DFT results

DFT (r2SCAN) run on ScAl (Pm3̄m, no. 221), Ta diffusion via vacancies, on Sc's site, paired with a vacancy of Sc (remark: not checked against measurements) finished: impurity–vacancy binding energy (positive if attractive) = 0.20 eV